| Formula | Symmetry | Method | Result |
|---|---|---|---|
| lithium vanadium nitride (LiVN2) | R3m | r2SCAN | density 4.04 g/cm³; energy above competing phases 306 meV/atom; cohesive energy 4.67 eV/atom; states at Fermi level 0.53 per eV per atom |
| barium gold zinc antimonide (Ba3Au2Zn2Sb4) | P-3m1 | r2SCAN+rVV10 | density 7.18 g/cm³; energy above competing phases 33 meV/atom; cohesive energy 3.47 eV/atom; states at Fermi level 0.04 per eV per atom |
| thulium yttrium oxide (Tm3YO6) | R-3 | PBE | density 7.87 g/cm³; energy above competing phases 41 meV/atom |
| LaSeS | P21/c | r2SCAN | density 5.50 g/cm³; energy above competing phases 49 meV/atom; cohesive energy 5.19 eV/atom |
| manganese iron boride (MnFe2B3) | Pnma | r2SCAN | density 6.67 g/cm³; energy above competing phases 22 meV/atom; cohesive energy 5.51 eV/atom; states at Fermi level 0.47 per eV per atom |
| calcium iron sulfide (CaFe2S4) | P21/c | r2SCAN | density 2.94 g/cm³; energy above competing phases 36 meV/atom; cohesive energy 4.37 eV/atom |
| lithium chromium vanadium chloride (LiCrVCl6) | Pnn2 | PBE | density 2.80 g/cm³; energy above competing phases 22 meV/atom; cohesive energy 3.52 eV/atom |
| strontium rhodium niobium oxide (Sr2RhNbO6) | P21/c | PBE | density 6.08 g/cm³; energy above competing phases -17 meV/atom; cohesive energy 5.87 eV/atom |